DFT results

formula & space group & system & method & remark & result \\
\hline
Cl12 Sc7 & R$\bar{3}$ & - & Meep, on r2SCAN with the gap of HSE06 & - & WGP ER (λ = 248 nm) 3.8 dB; TM transmittance of the wire-grid polarizer at 248 nm 75 % \\
Ba5 I4 Si1 & I4/m & - & r²SCAN & - & shear modulus of elasticity 11 GPa; elastic modulus (E) 30 GPa \\
Cu2CdSiS4 & Pmn21 & - & TASK & - & calculated E$_{g}$,dir^TASK − E$_{g}$,fund^TASK 0.00 eV \\
La5AlTe4 & I4/m & (110) surface & r²SCAN & - & γ$_{surf}$ 0.60 J m-2 \\
pyrite-type palladium diselenide & - & - & optB86b-vdW & - & ΔH$_{f}$ -0.27 eV/atom \\
Au1 Te3 Y4 & Pm$\bar{3}$m & temperature: 300 & Boltzmann equation in r2SCAN+rVV10 & without scattering by electrons; metallic, and in good metals electrons carry most of the heat; the lattice part leaves out scattering by electrons, so may be too high & average κ$_{lat}$ (r2SCAN+vdW, 300 K) 10.25 W/(m K); 300 K lattice thermal conductivity (LTC) in the lowest-κ direction from r2SCAN Boltzmann transport calculations 10.25 W/(m K); lattice thermal conductivity anisotropy ratio κ$_{max}$/κ$_{min}$ at room temperature (BTE, r2SCAN) 1.00 \\
Cd1 Ce1 In1 & P$\bar{3}$m1 & - & r²SCAN & - & volume 27.5 Å³ per atom \\
CuCdAlTe3 & Cm & - & HSE & - & calculated minimum direct energy gap 1.46 eV; calculated E$_{g}$ (with SOC) 1.31 eV \\
S6 Ta3 Te2 W1 & Imm2 & - & vdW-DF3-opt2 & - & ρ 7.81 g cm⁻³; formation energy with respect to competing phases 69 meV/atom; electronic DOS g(E$_{F}$) 0.60 per eV per atom \\
Ta11 W5 & Pm & - & r²SCAN & - & mean imaginary relative permittivity ε″ due to interband transitions in the 800–2500 nm range 19.0; spectrally averaged (700–1350 nm) volume-normalised absorption of a small nanosphere in water 6.1 μm² per μm³; spectrally averaged (400–700 nm) volume-normalised absorption of a small nanosphere in water 13.5 μm² per μm³ \\
Li$_{3}$As (lithium arsenide) & P6$_{3}$/mmc & - & strained cells' levels (r2SCAN, without spin-orbit coupling) & - & conduction-band deformation potential 2.9 eV \\
Gd5 Te7 & P$\bar{1}$ & - & HSE & - & calculated VBM–CBM gap 0.00 eV \\